First-principles data

* BaNiGe3 (space group Cmcm): DFT-r2SCAN electrons per atom (filled shells, Ba 5p) 5.9, band centre from the Fermi level (filled shells, Ba 5p) -13.38 eV, electrons per atom (filled shells, Ni 3d) 8.9, band centre from the Fermi level (filled shells, Ni 3d) -2.08 eV, electrons per atom (filled shells, Ge 4s) 1.6, band centre from the Fermi level (filled shells, Ge 4s) -8.32 eV
* monoclinic KSb (space group #14): r2SCAN+rVV10 shifted to the HSE06 gap refractive index at 589 nm (at 6° from a) 3.08, refractive index at 589 nm (nearly perpendicular to the ab plane) 3.33, refractive index at 589 nm (along b) 3.84
* trigonal Rb2LiIrH6 (space group #164): DFT-r2SCAN formation energy -0.52 eV per atom
* rhombohedral YHfZr2N4 (space group #160): DFT-r2SCAN volume 12.5 Å³ per atom